[DFT (PBEsol)] tetragonal Ti2Co2NiCuIn2 (P-4m2): mass per unit volume = 8.48 g/cm3, energy relative to competing phases = 22 meV/atom, DOS(EF) = 0.69 per eV per atom